{"compound": "GeSc2Te4", "space_group": "I-4m2", "system": "(100) surface, 8.7 Å film", "method": "DFT-PBEsol", "average nearest-neighbor distance [Å]": 2.789, "distance between the top and bottom atomic planes of the slab [Å]": 6.743, "minimum distance between any two atoms [Å]": 2.710}
{"compound": "GaIn3N3As(11-20)", "space_group": "P3m1, no. 156", "system": "3.6 Å film", "method": "DFT-PBEsol", "average nearest-neighbor distance [Å]": 2.044, "distance between the top and bottom atomic planes of the slab [Å]": 3.261, "minimum distance between any two atoms [Å]": 1.839}
{"compound": "TiSi", "system": "(100) slab, about 10 Å thick, with V for the outermost Si", "method": "DFT-PBEsol", "average nearest-neighbor distance [Å]": 2.346, "vertical distance between the top and bottom atoms [Å]": 8.128}
{"compound": "CrCoSi2(100)", "space_group": "P2_1, no. 4", "system": "13.7 Å film", "method": "DFT-PBE", "average nearest-neighbor distance [Å]": 2.292, "distance between the top and bottom atomic planes of the slab [Å]": 12.77, "minimum distance between any two atoms [Å]": 2.215}
{"compound": "AlCoRu(001)", "space_group": "Cmcm, no. 63", "system": "10.6 Å film", "method": "DFT-PBEsol", "average nearest-neighbor distance [Å]": 2.424, "distance between the top and bottom atomic planes of the slab [Å]": 8.964, "minimum distance between any two atoms [Å]": 2.326}
{"compound": "Ga3In3Se4S2", "system": "freestanding sheet", "method": "DFT-PBEsol", "average nearest-neighbor distance [Å]": 2.467, "vertical distance between the top and bottom atoms [Å]": 5.190, "cell length a [Å]": 3.803, "lattice parameter b [Å]": 19.81, "mean nearest-neighbour (NN) distance of indium for a coordination number of 4 [Å]": 2.584, "mean nearest-neighbour (NN) distance of gallium for a coordination number of 4 [Å]": 2.489}
{"compound": "Co3Ir2(001)", "space_group": "Immm, no. 71", "system": "12.9 Å film", "method": "DFT-PBE", "average nearest-neighbor distance [Å]": 2.469, "distance between the top and bottom atomic planes of the slab [Å]": 11.32, "minimum distance between any two atoms [Å]": 2.447}
{"compound": "WNb(100)", "space_group": "Cmmm, no. 65", "system": "6.4 Å film", "method": "DFT-PBEsol", "average nearest-neighbor distance [Å]": 2.642, "distance between the top and bottom atomic planes of the slab [Å]": 4.756, "minimum distance between any two atoms [Å]": 2.608}
{"compound": "GaInSTe(100)", "space_group": "Pmn2_1, no. 31", "system": "4.1 Å film", "method": "DFT-PBEsol", "average nearest-neighbor distance [Å]": 2.568, "distance between the top and bottom atomic planes of the slab [Å]": 3.213, "minimum distance between any two atoms [Å]": 2.491}
{"compound": "B2CTe", "space_group": "R3m", "system": "sheet, 1 layer", "method": "rev-vdW-DF2", "average nearest-neighbor distance [Å]": 1.794, "vertical distance between the top and bottom atoms [Å]": 3.068, "cell length a [Å]": 3.070}
{"compound": "HgCaF2I2(11-20)", "space_group": "R-3m, no. 166", "system": "3.9 Å film", "method": "DFT-PBEsol", "average nearest-neighbor distance [Å]": 2.389, "distance between the top and bottom atomic planes of the slab [Å]": 2.624, "minimum distance between any two atoms [Å]": 2.153}
{"compound": "ordered In0.2Ga0.8Sb(11-20)", "space_group": "R3m, no. 160", "system": "8.8 Å film", "method": "DFT-PBEsol", "average nearest-neighbor distance [Å]": 2.659, "distance between the top and bottom atomic planes of the slab [Å]": 7.740, "minimum distance between any two atoms [Å]": 2.628}
{"compound": "wurtzite CdTe(10-10)", "space_group": "P6_3mc, no. 186", "system": "12.1 Å film", "method": "DFT-PBE", "average nearest-neighbor distance [Å]": 2.813, "distance between the top and bottom atomic planes of the slab [Å]": 9.969, "minimum distance between any two atoms [Å]": 2.741}
{"compound": "GeSi2N4", "space_group": "P21/m", "system": "(010) surface, 4.5 Å film", "method": "DFT-PBE", "average nearest-neighbor distance [Å]": 1.716, "distance between the top and bottom atomic planes of the slab [Å]": 3.675, "minimum distance between any two atoms [Å]": 1.626}
{"compound": "MnMg2B6(001)", "space_group": "C2/m, no. 12", "system": "12.3 Å film", "method": "DFT-PBEsol", "average nearest-neighbor distance [Å]": 1.900, "distance between the top and bottom atomic planes of the slab [Å]": 10.45, "minimum distance between any two atoms [Å]": 1.617}
{"compound": "wurtzite InN", "space_group": "P63mc", "system": "(11-20) surface, 3.6 Å film", "method": "DFT-PBE", "average nearest-neighbor distance [Å]": 2.069, "distance between the top and bottom atomic planes of the slab [Å]": 1.838, "minimum distance between any two atoms [Å]": 2.069}